Computed values

Sc3AsS2 (space group No. 164), P_As center, 1 of 4 replaced; SOGGA; ΔE_sub: -0.4 eV